Computed values

* Pd3Ga (P63/mmc): optB86b-vdW density of states N(E) averaged over approximately E_F ± 0.4 eV 0.805 states/eV per atom
* SrCaInN (Cmcm), Ba(Ca), substituted fraction x = 1/8: r²SCAN+SOC density of states N(E) averaged over approximately E_F ± 0.4 eV 0.327 states/eV per atom
* Ta2Mo2Se7Te (Pm), neutral Se(Mo) (next to 6 Se), supercell size: 24 atoms: rVV10 density of states N(E) averaged over approximately E_F ± 0.4 eV 0.551 states/eV per atom
* LaPt4Zn (Cmmm), Hg(Zn), substituted fraction x = 1/6: hybrid DFT (HSE06) density of states N(E) averaged over approximately E_F ± 0.4 eV 0.333 states/eV per atom
* Pd6Al5 (Immm): v2-sregTM density of states N(E) averaged over approximately E_F ± 0.4 eV 0.370 states/eV per atom
* Fe2Ni3 (C2/m): PBEsol+SOC density of states N(E) averaged over approximately E_F ± 0.4 eV 0.982 states/eV per atom, maximum spin magnetic moment on a single atom 2.663 μ_B, largest single-atom μ_orb (magnitude) 0.054 μ_B
* Au4In3Sb (I4/mmm): DFT (PBEsol) (remark: doubtful) density of states N(E) averaged over approximately E_F ± 0.4 eV 0.338 states/eV per atom
* La2PtCu3Al4 (P-4m2): r²SCAN+SOC density of states N(E) averaged over approximately E_F ± 0.4 eV 0.595 states/eV per atom
* Cr3Ge (Pm-3n), Sb substituting for Ge, 1 in 8: DFT (r2SCAN) density of states N(E) averaged over approximately E_F ± 0.4 eV 0.748 states/eV per atom
* Mg5Pd (P4/mmm), neutral Mg vacancy (site 2 of 3), 24-atom cell: HSEsol density of states N(E) averaged over approximately E_F ± 0.4 eV 0.317 states/eV per atom
* ScNi2P2 (P-3m1), neutral P(i), supercell size: 30 atoms: HSE12s density of states N(E) averaged over approximately E_F ± 0.4 eV 0.445 states/eV per atom
* BaSrAl4 (F-43m), Ca substituting for Sr, 1 in 4: WC density of states N(E) averaged over approximately E_F ± 0.4 eV 0.526 states/eV per atom